MgFeTi4O10 (Amm2) by r²SCAN+U and HSE06 -> highest polar longitudinal frequency 885 cm-1
Y3BiO7 (Cmcm) by r²SCAN -> highest polar longitudinal frequency 693 cm-1